DFT results

With LAK on r²SCAN geometries, we obtain for an H atom (neighbours Ga at 1.56 Å (which has 4 O); nearest O at 2.62 and 2.68 Å) at an O vacancy holding one H (charge -1; as H on metal; the missing O was bonded to 1 In and 3 Ga; nearest metals Ga at 2.0 Å, Ga at 2.2 Å, Ga at 2.5 Å, In at 2.5 Å and In at 2.9 Å) in amorphous InGaZnO4 (remark: such values missed their lab check, which had only other elements; a learned potential made the glass; metals trap two of the electrons, and in HSE06 such forms are almost never as stable as charge +1) a ²H quadrupolar coupling constant (C_Q) of 0.078 MHz and a η (EFG) of 0.04.